Calculated properties

According to PBE, Fe2Co3Pt3 (space group P-4m2) (+0.8% biaxial strain in the (001) plane) has a unit-cell parameter a of 3.772 angstrom, a lattice parameter c of 7.423 angstrom, a calculated density of 13.73 g/cc, a mean NN distance of 2.610 angstrom, a minimum first-shell distance around Fe of 2.590 angstrom and a longest Fe bond length in the first coordination shell of 2.704 angstrom.